First-principles data

gas-phase ligand exchange BCl3 + Al(N(CH3)2)3 → BCl2N(CH3)2 + Al(N(CH3)2)2Cl | transition-state theory with Eckart tunneling on ωB97M-V//ωB97X-D3(BJ) (remark: not checked against measurements; in ωB97M-V at 300 °C it's limited by collisions, so only an upper bound; overstated, as the saddle lies below the reactants; the pair may be trapped as a complex) | base-10 logarithm of the high-pressure-limit probability of reaction per collision at 100 °C 0.0 | base-10 logarithm of the high-pressure-limit probability of reaction per collision at 200 °C 0.0 | base-10 logarithm of the high-pressure-limit probability of reaction per collision at 300 °C 0.0 | base-10 logarithm of the high-pressure-limit probability of reaction per collision at 400 °C 0.0
gas-phase ligand exchange ScCp3 + Al(CH3)3 → Sc(CH3)Cp2 + Al(CH3)2Cp | transition-state theory with Eckart tunneling on ωB97M-V//ωB97X-D3(BJ) (remark: not checked against measurements; overstated, as the saddle lies below the reactants) | base-10 logarithm of the high-pressure-limit probability of reaction per collision at 100 °C -5.3 | base-10 logarithm of the high-pressure-limit probability of reaction per collision at 200 °C -5.1 | base-10 logarithm of the high-pressure-limit probability of reaction per collision at 300 °C -5.1 | base-10 logarithm of the high-pressure-limit probability of reaction per collision at 400 °C -5.1
homogeneous gas reaction in which WF₆ and Zn(C₂H₅)₂ swap ligands to yield W(C₂H₅)F₅ and Zn(C₂H₅)F | transition-state theory with Eckart tunneling on ωB97M-V//ωB97X-D3(BJ) (remark: not checked against measurements) | base-10 logarithm of the high-pressure-limit probability of reaction per collision at 100 °C -13.9 | base-10 logarithm of the high-pressure-limit probability of reaction per collision at 200 °C -12.2 | base-10 logarithm of the high-pressure-limit probability of reaction per collision at 300 °C -11.0 | base-10 logarithm of the high-pressure-limit probability of reaction per collision at 400 °C -10.2
the gas-phase silylation RhH(CO)4 + SiH4 → Rh(SiH3)(CO)4 + H2 | transition-state theory with Eckart tunneling on ωB97M-V//ωB97X-D3(BJ) (remark: not checked against measurements) | base-10 logarithm of the high-pressure-limit probability of reaction per collision at 100 °C -35.2 | base-10 logarithm of the high-pressure-limit probability of reaction per collision at 200 °C -28.7 | base-10 logarithm of the high-pressure-limit probability of reaction per collision at 300 °C -24.4 | base-10 logarithm of the high-pressure-limit probability of reaction per collision at 400 °C -21.3
Rh(Me-amd)(CO)₂ + NH₃ → RhH(Me-amd)(NH₂)(CO)₂ (oxidative addition, gas phase), Me-amd: N,N'-dimethylacetamidinate | transition-state theory with Eckart tunneling on ωB97M-V//ωB97X-D3(BJ) (remark: this method missed its lab check on rates; may be far slower at low pressure) | base-10 logarithm of the high-pressure-limit probability of reaction per collision at 100 °C -29.1 | base-10 logarithm of the high-pressure-limit probability of reaction per collision at 200 °C -24.0 | base-10 logarithm of the high-pressure-limit probability of reaction per collision at 300 °C -20.6 | base-10 logarithm of the high-pressure-limit probability of reaction per collision at 400 °C -18.1
abstraction GeCl₄(g) + CH₃(g) → GeCl₃(g) + CH₃Cl(g) | transition-state theory with Eckart tunneling on ωB97M-V//ωB97X-D3(BJ) | base-10 logarithm of the high-pressure-limit probability of reaction per collision at 100 °C -13.5 | base-10 logarithm of the high-pressure-limit probability of reaction per collision at 200 °C -11.4 | base-10 logarithm of the high-pressure-limit probability of reaction per collision at 300 °C -10.0 | base-10 logarithm of the high-pressure-limit probability of reaction per collision at 400 °C -9.1
homogeneous gas reaction in which RuCl₂(CO)₃ and BH₃ swap ligands to yield RuHCl(CO)₃ and BH₂Cl | transition-state theory with Eckart tunneling on ωB97M-V//ωB97X-D3(BJ) (remark: not checked against measurements; in ωB97M-V at 300 °C it's limited by collisions, so only an upper bound; overstated, as the saddle lies below the reactants) | base-10 logarithm of the high-pressure-limit probability of reaction per collision at 100 °C 0.0 | base-10 logarithm of the high-pressure-limit probability of reaction per collision at 200 °C 0.0 | base-10 logarithm of the high-pressure-limit probability of reaction per collision at 300 °C 0.0 | base-10 logarithm of the high-pressure-limit probability of reaction per collision at 400 °C 0.0
clean W(110) surface, reaction Hf(NMe2)4 → C8H23HfN4* + H* (by C-H scission; Hf(NMe2)4 = tetrakis(dimethylamido)hafnium) at a full inhibitor layer of CF3COOH (bound by CF3COOH → C2OF3* + O* + ½ H2; 3.4 per nm²), less one molecule per cell,, cell footprint 1.48 nm², gas pressure set to 10 Pa | transition-state theory on r2SCAN+rVV10 (remark: not checked against measurements; with estimated vibrations) | log10 of the reaction probability per impingement at T = 250 °C 0.0